Task: estimate the HSE result for the cesium sodium gallium hydride Cs<sub>2</sub>NaGaH<sub>6</sub> (space group Fm-3m, no. 225) (remark: doubtful: it includes the strain energy of another functional's geometry).
Answer: E<sub>form</sub> -0.16 eV per atom

Q: What does PET-OMAD-S+D3(BJ) (machine-learned potential) give for HfSeS (space group P-3m1, no. 164) (2:2 superlattice)?
A: The isotropic average of the lattice thermal conductivity tensor at 300 K is 8.410 W m⁻¹ K⁻¹, the κ<sub>L</sub> (⊥ c, 300 K) is 11.39 W m⁻¹ K⁻¹, the c-axis phonon thermal conductivity κ<sub>ph</sub> at T = 300 K is 2.455 W m⁻¹ K⁻¹ and the directionally averaged lattice thermal conductivity at 300 K without isotope scattering is 8.521 W m⁻¹ K⁻¹.